First-principles data

When SiH(NMe2)3 adsorbed on Si(100)-(2×1), with one OH and one H on each dimer, and every OH on the same side of the row (coverage 0.85 per nm², intact) is calculated with r2SCAN+rVV10 (remark: not checked against measurements), the energy of adsorption, negative when adsorption is favorable is -0.82 eV.

We ran rev-vdW-DF2//r2SCAN+rVV10 on adsorbed SiH2I2 on hydroxylated alpha-Al2O3(0001), 15.3 bridging OH/nm² (coverage 0.73 per nm², intact) (remark: not checked against measurements) and found that its energy of adsorption, negative when adsorption is favorable is -0.65 eV.

We ran RPBE-D3//r2SCAN+rVV10 on MeCpH adsorbed on α-cristobalite SiO2(101) with 4.9 single silanols per nm² (coverage 0.61 per nm², intact) (remark: the same calculation in r2SCAN+rVV10 missed its lab check) and found that its energy of adsorption, negative when adsorption is favorable is -0.61 eV.

When SiMe3(NHSiMe3) adsorbed on a free monolayer of MoS2 (coverage 0.72 per nm², intact) is calculated with r2SCAN+rVV10 (remark: not checked against measurements), the energy of adsorption, negative when adsorption is favorable is -0.52 eV.

We ran rev-vdW-DF2//r2SCAN+rVV10 on tBuNH2 adsorbed on bare anatase TiO2(101) (coverage 0.86 per nm², intact) and found that its energy of adsorption, negative when adsorption is favorable is -1.40 eV.

We ran HSE06-D3//r2SCAN+rVV10 on AlMe2Cl adsorbed on hydroxylated monoclinic ZrO2(-111), with 2.3 terminal OH, 2.3 bridging OH and 2.3 H2O per nm² (coverage 0.75 per nm², intact) (remark: not checked against measurements; counts from the monomer, though the vapour can be largely dimers; a bond of the surface opens) and found that its energy of adsorption, negative when adsorption is favorable is -2.36 eV.

When MoO2I2_ads on molybdenum (110) is calculated with optB88-vdW//rev-vdW-DF2 (remark: the same calculation in rev-vdW-DF2 missed its lab check), the Ead (negative = bound) is -6.14 eV and the formation energy relative to Mo(s), HI(g), H2O(g) and H2(g) is -7.05 eV.

When Hf(NEtMe)4 adsorbed on amorphous HfO2 with 6.7 OH per nm² (coverage 0.42 per nm², intact) is calculated with rev-vdW-DF2//r2SCAN+rVV10 (remark: not checked against measurements; partly dissociated, with a bond stretched by over 18%; one small patch, and a learned potential made the glass; at best metastable, as a reacted form is lower in r2SCAN+rVV10), the energy of adsorption, negative when adsorption is favorable is -1.38 eV.